First-principles data

Calculations on a surface Ge atom (bonded to H and 3 Ge; 1.6 Å below the adsorbate-free surface's top heavy atom) beside reacted SiHCl3 (split into Cl3HOSi (with OH from the slab, with no bond to the surface) and H (on Ge)) on Ge(100)(2×1) with 0.5 ML OH and 0.5 ML H paired on each dimer, with OH confined to one side of the row (areal coverage of 0.78 per square nanometer) with HSE06 ΔSCF on r2SCAN+rVV10 geometries (remark: its lab check passed, but had no case like this; a 3p hole stands in for the 3d one; other products may be lower) yield a BE(Ge 3d5/2) relative to E_vac of the surface prior to adsorption (single-line experimental calibration) of 34.07 eV and a binding energy offset of the germanium 3d5/2 photoemission peak from the substrate's own peak of 0.12 eV.